DFT results

r2SCAN molecular dynamics predicts that the recoil ejection of Mo from the surface of clean Mo(100) surface after addition of 10.1 F/nm² (one trajectory following a 9.609 eV push of Mo directly away from the surface along its normal, 9 Mo-Mo and 2 Mo-F bonds holding it, 1.43 Å beneath the uppermost atom, 0.79 nm² cell at 0 K) has a restoring force on Mo at 119.91 fs of 1.84 eV/Å, a restoring force on Mo at 149.33 fs of 1.58 eV/Å and a restoring force on Mo at 188.56 fs of 0.18 eV/Å.